Crystal & Space group & System & Functional & Remark & Result \\
\hline
orthorhombic VRu2 & Immm & (100) in-plane biaxial strain of +1.6%, no out-of-plane cell relaxation & DFT-r2SCAN & without LO-TO splitting & top zone-centre optical mode 221 cm⁻¹ \\
orthorhombic NbZrTa2N4 & Pmm2 & at the lattice parameters of HfZrTa2N4 & DFT-r2SCAN & - & average nearest-neighbor distance 2.210 Å; ⟨d_NN⟩ (Nb site, 6-fold coordination) 2.254 Å \\
rhombohedral ordered Cd0.6Hg0.4Se & R3m & -1% biaxial strain parallel to (10-10) & PET-OMat-S (machine-learned potential) & - & lowest q = 0 optical phonon frequency ν_opt (minus sign if imaginary) 17.70 cm⁻¹ \\
HgMoO4 & C2/c & +2.4% uniaxial strain along [100] & DFT-PBEsol & - & static relative permittivity 14 \\
tetragonal YRu2P2 & I4/mmm & - & optB88-vdW & - & density of electronic states g(E) within roughly 0.2 eV on either side of the Fermi level 0.387 states/eV per atom \\
hexagonal Ni3InSn2 & P6/mmm & -3% biaxial strain parallel to (0001) & PET-OMat-S (machine-learned potential) & without LO-TO splitting & top zone-centre optical mode 275 cm⁻¹ \\
rhombohedral Ca3Zn3BiAs2H3 & R3 & at the lattice parameters of Ca3Zn3BiSb2H3 & r²SCAN+SOC & - & calculated direct band gap 1.019 eV \\
Sr3ZnO & Pm-3m & - & MACE-MPA-0 (machine-learned potential) & - & Hill shear modulus 22.96 GPa; Hill Young's modulus E_H 55.26 GPa; elastic stiffness c11 53.71 GPa; elastic stiffness c12 19.68 GPa; elastic stiffness c44 28.07 GPa; ν (Hill average) 0.203 \\